With detailed balance with unit sticking on rev-vdW-DF2, we obtain for the H2/Ru(10-11) adsorption system (remark: this method missed its lab check on binding energies; some starts fell apart, so it may be short-lived) a log10 of the desorption rate constant in s⁻¹ at 200 °C of 9.0, a log10 of the desorption rate constant in s⁻¹ at 300 °C of 9.9 and a log10 of the desorption rate constant in s⁻¹ at 400 °C of 10.5.

With detailed balance with unit sticking on rev-vdW-DF2, we obtain for Al(CH3)3 on Al-terminated θ-CuAl2(001) (remark: this method missed its lab check on binding energies) a log10 of the desorption rate constant in s⁻¹ at 200 °C of 7.4, a log10 of the desorption rate constant in s⁻¹ at 300 °C of 9.1 and a log10 of the desorption rate constant in s⁻¹ at 400 °C of 10.2.

Calculations on the MoO2Cl2/Mo(321) adsorption system with detailed balance with unit sticking on r²SCAN+rVV10//rev-vdW-DF2 (remark: the same calculation in rev-vdW-DF2 missed its lab check on binding energies; some starts fell apart, so it may be short-lived) yield a log10 of the desorption rate constant in s⁻¹ at 200 °C of -53.6, a log10 of the desorption rate constant in s⁻¹ at 300 °C of -41.1 and a log10 of the desorption rate constant in s⁻¹ at 400 °C of -32.3.

Calculations on SiCl3I adsorbed on Si-terminated HfSi(210) (axes b < c < a) with detailed balance with unit sticking on rev-vdW-DF2 (remark: this method missed its lab check on binding energies; an adsorbate has partly split) yield a log10 of the desorption rate constant in s⁻¹ at 200 °C of -5.6, a log10 of the desorption rate constant in s⁻¹ at 300 °C of -1.8 and a log10 of the desorption rate constant in s⁻¹ at 400 °C of 0.8.

Calculations on Co/Si-terminated CoSi2(110) with adsorbed CH3CCC(CH3)O with detailed balance with unit sticking on r²SCAN+rVV10//rev-vdW-DF2 (remark: the same calculation in rev-vdW-DF2 missed its lab check on binding energies) yield a log10 of the desorption rate constant in s⁻¹ at 200 °C of -15.7, a log10 of the desorption rate constant in s⁻¹ at 300 °C of -9.4 and a log10 of the desorption rate constant in s⁻¹ at 400 °C of -5.1.

With detailed balance with unit sticking on r²SCAN+rVV10//rev-vdW-DF2, we obtain for PF3 adsorbed on Al/Ni-terminated NiAl(110) (remark: the same calculation in rev-vdW-DF2 missed its lab check on binding energies) a log10 of the desorption rate constant in s⁻¹ at 200 °C of 2.6, a log10 of the desorption rate constant in s⁻¹ at 300 °C of 5.0 and a log10 of the desorption rate constant in s⁻¹ at 400 °C of 6.6.

Calculations on HCl adsorbed on Si-terminated TiSi2(111) (Strukturbericht C54) with detailed balance with unit sticking on optB88-vdW//rev-vdW-DF2 (remark: the same calculation in rev-vdW-DF2 missed its lab check on binding energies) yield a log10 of the desorption rate constant in s⁻¹ at 200 °C of 11.5, a log10 of the desorption rate constant in s⁻¹ at 300 °C of 11.9 and a log10 of the desorption rate constant in s⁻¹ at 400 °C of 12.1.

Calculations on C2H2 on a NiSi(010) surface terminated by both Ni and Si atoms (indexed with b < a < c) with detailed balance with unit sticking on r²SCAN+rVV10//rev-vdW-DF2 (remark: the same calculation in rev-vdW-DF2 missed its lab check on binding energies) yield a log10 of the desorption rate constant in s⁻¹ at 200 °C of -15.3, a log10 of the desorption rate constant in s⁻¹ at 300 °C of -9.6 and a log10 of the desorption rate constant in s⁻¹ at 400 °C of -5.7.

With detailed balance with unit sticking on rev-vdW-DF2, we obtain for atomic I adsorbed on Si-terminated tetragonal MoSi2(112) (remark: this method missed its lab check on binding energies) a log10 of the desorption rate constant in s⁻¹ at 200 °C of -14.5, a log10 of the desorption rate constant in s⁻¹ at 300 °C of -9.6 and a log10 of the desorption rate constant in s⁻¹ at 400 °C of -6.1.

Calculations on BH3 adsorbed on Rh(211) with detailed balance with unit sticking on RPBE//rev-vdW-DF2 (remark: the same calculation in rev-vdW-DF2 missed its lab check on binding energies) yield a log10 of the desorption rate constant in s⁻¹ at 200 °C of -6.3, a log10 of the desorption rate constant in s⁻¹ at 300 °C of -2.3 and a log10 of the desorption rate constant in s⁻¹ at 400 °C of 0.5.

With detailed balance with unit sticking on r²SCAN+rVV10//rev-vdW-DF2, we obtain for EtCpH/Co(0001) (EtCpH: 1-ethylcyclopentadiene) (remark: the same calculation in rev-vdW-DF2 missed its lab check on binding energies) a log10 of the desorption rate constant in s⁻¹ at 200 °C of -2.0, a log10 of the desorption rate constant in s⁻¹ at 300 °C of 1.6 and a log10 of the desorption rate constant in s⁻¹ at 400 °C of 4.0.

Calculations on CoCp2 adsorbed on Al/Co-terminated CoAl(110) with detailed balance with unit sticking on rev-vdW-DF2 (remark: this method missed its lab check on binding energies; the program warned about an electronic state) yield a log10 of the desorption rate constant in s⁻¹ at 200 °C of 4.2, a log10 of the desorption rate constant in s⁻¹ at 300 °C of 6.7 and a log10 of the desorption rate constant in s⁻¹ at 400 °C of 8.4.

With detailed balance with unit sticking on RPBE//rev-vdW-DF2, we obtain for HCHO adsorbed on Ir(211) (remark: the same calculation in rev-vdW-DF2 missed its lab check on binding energies) a log10 of the desorption rate constant in s⁻¹ at 200 °C of 5.0, a log10 of the desorption rate constant in s⁻¹ at 300 °C of 7.1 and a log10 of the desorption rate constant in s⁻¹ at 400 °C of 8.5.

Calculations on SiF3CH3 on Si-terminated tetragonal WSi2(112) with detailed balance with unit sticking on r²SCAN+rVV10//rev-vdW-DF2 (remark: the same calculation in rev-vdW-DF2 missed its lab check on binding energies) yield a log10 of the desorption rate constant in s⁻¹ at 200 °C of 12.4, a log10 of the desorption rate constant in s⁻¹ at 300 °C of 12.9 and a log10 of the desorption rate constant in s⁻¹ at 400 °C of 13.1.